Ca₂La₂Pd₂CuAg (#8) by HSE12s+SOC → near-Fermi-level density of states (DOS, window half-width ≈ 0.2 eV) 0.575 states/eV per atom
PdCu₂Li₂ (#166) by PBEsol → near-Fermi-level density of states (DOS, window half-width ≈ 0.2 eV) 0.264 states/eV per atom
NiSi (C2/m), on the lattice of NiGe by r²SCAN → near-Fermi-level density of states (DOS, window half-width ≈ 0.2 eV) 0.370 states/eV per atom
SrCaPd2Al4Si2 (C2), +2.4% biaxial strain in the (100) plane, other dimensions held by HSE06 → near-Fermi-level density of states (DOS, window half-width ≈ 0.2 eV) 0.227 states/eV per atom, elastic strain energy 13.29 meV/atom, ⟨σ_∥⟩ (tension positive) 4.325 GPa
Sr₂CuNi₃P₄ (#115) by HSE06 → near-Fermi-level density of states (DOS, window half-width ≈ 0.2 eV) 0.358 states/eV per atom
A15 triniobium aluminide (#223) by r²SCAN → near-Fermi-level density of states (DOS, window half-width ≈ 0.2 eV) 1.501 states/eV per atom
Ba₂IrCuO₆ (#87), +3% biaxial strain in the (100) plane by vdW-DF-C09 (remark: doubtful: a missing or small moment may come from starting with too little spin, or none) → near-Fermi-level density of states (DOS, window half-width ≈ 0.2 eV) 1.041 states/eV per atom, largest local spin magnetic moment μ_spin 0.000 Bohr magnetons
Ca₂BiI (#123) by TM → near-Fermi-level density of states (DOS, window half-width ≈ 0.2 eV) 0.108 states/eV per atom
Hf₃Pt₂NiAl₃ (#189), +2.4% uniaxial strain along [0001], other dimensions held by HSE06 → near-Fermi-level density of states (DOS, window half-width ≈ 0.2 eV) 0.257 states/eV per atom
V4RhPt (F-43m), +3.6% biaxial strain in the (001) plane by MS-B86bl → near-Fermi-level density of states (DOS, window half-width ≈ 0.2 eV) 0.827 states/eV per atom
Ba₄Pt₂AuZn (#187), +0.8% biaxial strain in the (11-20) plane by WC → near-Fermi-level density of states (DOS, window half-width ≈ 0.2 eV) 0.646 states/eV per atom, elastic strain energy 0.593 meV/atom, ⟨σ_∥⟩ (tension positive) 0.325 GPa
Pd6In2BiSb (P-6m2), on the lattice of Ni6In2BiSb by optPBE-vdW → near-Fermi-level density of states (DOS, window half-width ≈ 0.2 eV) 0.414 states/eV per atom
Cu₃AsSe₄ (#215), -2% uniaxial strain along [001] by HSE06 → near-Fermi-level density of states (DOS, window half-width ≈ 0.2 eV) 0.162 states/eV per atom
Nb2Pd4InGa (Pmmm) by r²SCAN → near-Fermi-level density of states (DOS, window half-width ≈ 0.2 eV) 0.611 states/eV per atom
Ca₂Co₃P (#166) by PBEsol+SOC → near-Fermi-level density of states (DOS, window half-width ≈ 0.2 eV) 0.989 states/eV per atom, largest local spin magnetic moment μ_spin 0.457 Bohr magnetons, magnitude of the largest atomic orbital magnetic moment 0.045 Bohr magnetons
MgGa6Al (P4/mmm), at 10 GPa by OFR2 → near-Fermi-level density of states (DOS, window half-width ≈ 0.2 eV) 0.343 states/eV per atom